Simulation summary

crystal  functional  remark  result
rocksaline MgMoN2 (0001) on orthorhombic SrCaSi (101), lattice match 2  r²SCAN+rVV10  -  work of separation per unit area 1.87 J/m2; shortest interfacial contact distance 2.41 Å; interfacial dipole energy -0.0673 eV
PbFCl-type NdSF (001) on hexagonal WSe2 (0001)  r²SCAN+rVV10  -  work of separation per unit area 0.301 J/m2; shortest interfacial contact distance 3.58 Å; interfacial dipole energy 0.0675 eV
α-Ta (110) on hexagonal Pm (0001)  r²SCAN+rVV10  -  work of separation per unit area 3.01 J/m2; shortest interfacial contact distance 3.01 Å; work function difference (Ta minus Pm) 1.70 eV
F-43m InP(110) on P63/mmc YCuO2(11-22), fit 2  r²SCAN+rVV10  -  work of separation per unit area 1.01 J/m2; shortest interfacial contact distance 2.14 Å; interfacial dipole energy 0.787 eV
trigonal Co2AlSi2 (11-20) on hexagonal MoS2 (0001)  r²SCAN+rVV10  this method failed a lab check: work of separation  work of separation per unit area 0.822 J/m2
P-43m Cu3NbS4(100) on F-43m GaAs(100), fit 2  r²SCAN+rVV10  -  work of separation per unit area 0.862 J/m2; shortest interfacial contact distance 2.33 Å; interfacial dipole energy 0.873 eV
Mo (110) coating on MgAl2O4 (001) (spinel structure)  r²SCAN+rVV10  this method failed a lab check: a work of adhesion's change between two substrates  interface separation energy 1.03 J/m2; W_adh (upper limit 2 × metal surface energy) 1.03 J/m2; wetting angle 134 °
cubic YMg (100) on fcc Co (100)  r²SCAN+rVV10  -  work of separation per unit area 2.88 J/m2; shortest interfacial contact distance 2.57 Å; work function difference (YMg minus Co) -1.46 eV